First-principles data

r²SCAN+rVV10 on rev-vdW-DF2 geometries run on clean Cu(111), ordered monolayer of the thiol C7H8S (R-SH → RS* + ½ H2, R = benzyl) (remark: not checked against measurements; without the metal adatoms that real thiolates bind; a small difference, which magnifies errors) finished: reaction energy per additional molecule as coverage goes from 3.64 to 4.55 nm⁻² (negative if favourable) = -1.7 eV, reaction energy per additional molecule as coverage goes from 4.55 to 5.21 nm⁻² (negative if favourable) = 0.5 eV
ωB97M-V//r²SCAN+rVV10 run on amorphous Al₂O₃ with 7.2 OH/nm², inhibitor layer of acetic acid (bound by AcOH + OH* → C2H3O2* + H2O), 1.11 nm² cell (remark: r2SCAN+rVV10 missed its lab check on layers' densities and losses; one patch of a glass that a learned potential made; the full layer is unfavourable at 200 °C and 100 Pa; the slab has a lower form) finished: reaction energy per added molecule from 4.5 to 5.4 per nm² = 0.06 eV, reaction energy per added molecule from 5.4 to 6.3 per nm² = 0.17 eV
r²SCAN+rVV10 run on amorphous HfO2 with 6.7 OH per nm², inhibitor layer of benzenethiol (bound by PhSH + OH* → C6H5S* + H2O), 1.19 nm² cell (remark: this method missed its lab check on layers' densities and losses; one patch of a glass that a learned potential made) finished: reaction energy per added molecule from 0 to 0.8 per nm² = -0.27 eV, reaction energy per added molecule from 0.8 to 1.7 per nm² = -0.11 eV, reaction energy per added molecule from 1.7 to 2.5 per nm² = -0.04 eV, reaction energy per added molecule from 2.5 to 3.3 per nm² = 0.04 eV
ωB97M-V//r²SCAN+rVV10 run on amorphous SiO₂ with 4.1 OH/nm², inhibitor layer of aniline (bound by aniline + OH* → C6H6N* + H2O), 1.45 nm² cell (remark: r2SCAN+rVV10 missed its lab check on layers' densities and losses; one patch of a glass that a learned potential made; the full layer is unfavourable at 200 °C and 100 Pa; the slab has a lower form; this layer may not form) finished: reaction energy per added molecule from 2.8 to 3.4 per nm² = 0.16 eV, reaction energy per added molecule from 3.4 to 4.1 per nm² = 0.53 eV